DFT results

Crystal	Symmetry	Case	Functional	Quadrupole coupling eQVzz/h of ³⁵Cl [MHz]	Net spin on the atom (in its Voronoi cell) [electrons]
monoclinic ZrO2	P21/c	Cl on O's site next to N on O's site, charge +3, spin 1/2, on the O site with 3 Zr at a mean 2.09 Å and the O site with 3 Zr at a mean 2.09 Å, about C1 symmetry, nucleus: Cl with 4 Zr at 2.45 to 2.97 Å and 3 O at 2.62 to 2.80 Å, part of the defect, 2.99 Å from the atom with the most spin	r²SCAN on HSE06 geometries	14.1	0.006